At the DFT-PBEsol level, PbSi3 in P3m1, no. 156 (remark: without LO-TO splitting) shows a highest-frequency Γ mode without LO–TO splitting of 440 cm-1.

At the r2SCAN+D3(BJ) level, AcScSeO6 in P312 shows a lowest zone-center optical phonon frequency (negative if imaginary) of 75.74 cm-1, an average electronic part of the relative permittivity of 3.785, an isotropically averaged refractive index n(λ → ∞) of 1.946 and a birefringence Δn (ne − no) of -0.101.